Calculated properties

rev-vdW-DF2 run on an adlayer of CH on Sc/Si-terminated ScSi(010) (axes c < a < b), 1.16 nm² cell (remark: the program warned about an electronic state) finished: φ (coverage 0.9 nm⁻²) = 3.07 eV, mean Bader partial charge summed over each adsorbate, at 0.9 adsorbates per square nanometer = -1.71 e, φ (coverage 3.4 nm⁻²) = 3.48 eV, mean Bader partial charge summed over each adsorbate, at 3.4 adsorbates per square nanometer = -1.62 e, φ (coverage 5.2 nm⁻²) = 3.54 eV, mean Bader partial charge summed over each adsorbate, at 5.2 adsorbates per square nanometer = -1.71 e
PBEsol on rescaled r²SCAN geometries run on iridium (Ir) (space group Fm-3m, No. 225), freestanding 4.04-nm-thick (100)-oriented thin film, 21-atomic-layer-thick film (remark: this method missed its lab check on elements' work functions) finished: WF = 5.68 eV
rev-vdW-DF2 run on an adlayer of chd on Ru/Si-terminated CsCl-type RuSi(110), 1.7 nm² cell, chd: 1,3-cyclohexadiene (remark: at best metastable in rev-vdW-DF2; a forced packing, past saturation) finished: φ (coverage 4.1 nm⁻²) = 3.21 eV, mean Bader partial charge summed over each adsorbate, at 4.1 adsorbates per square nanometer = -0.17 e
r²SCAN+rVV10 run on Hf adatom on porous free-standing graphene lacking one six-atom ring, with 6 in-plane O atoms taking the place of the rim atoms, adsorption geometry, 66-atom sheet under periodic boundary conditions finished: adatom-side work function = 3.28 eV
r²SCAN+rVV10 run on pseudomorphic Ta on Pt(111), 3 monolayers (remark: the slab's magnetism may be an artefact) finished: workfunction = 5.36 eV, d_min(first layer–Pt_sub) = 2.74 Å, Bader charge per atom in the first layer = 0.50 e, magnitude of the Hirshfeld spin population N↑ − N↓ per atom in the top layer = 0.00 μB, d-band center of the top layer relative to the Fermi level = 1.11 eV
rev-vdW-DF2 run on ethylbenzene-covered Mo(110), 1.12 nm² cell, PhEt: ethylbenzene finished: φ (coverage 0.9 nm⁻²) = 4.02 eV, mean Bader partial charge summed over each adsorbate, at 0.9 adsorbates per square nanometer = -0.95 e, φ (coverage 1.8 nm⁻²) = 3.66 eV, mean Bader partial charge summed over each adsorbate, at 1.8 adsorbates per square nanometer = -1.06 e, φ (coverage 2.7 nm⁻²) = 3.27 eV, mean Bader partial charge summed over each adsorbate, at 2.7 adsorbates per square nanometer = -1.16 e
rev-vdW-DF2 run on N(CH3)2 adsorbed on Al/Co-terminated CoAl(110), lateral cell area: 0.91 nm² (remark: the surface itself rearranges; at best metastable in rev-vdW-DF2; a forced packing, past saturation) finished: φ (coverage 8.8 nm⁻²) = 3.46 eV, mean Bader partial charge summed over each adsorbate, at 8.8 adsorbates per square nanometer = -0.81 e
r²SCAN+rVV10 run on Pt lattice-matched in-plane to an W(110) substrate, 1 ML finished: workfunction = 4.83 eV, d_min(first layer–W_sub) = 2.68 Å, Bader charge per atom in the first layer = -0.48 e, magnitude of the Hirshfeld spin population N↑ − N↓ per atom in the top layer = 0.00 μB, d-band center of the top layer relative to the Fermi level = -2.98 eV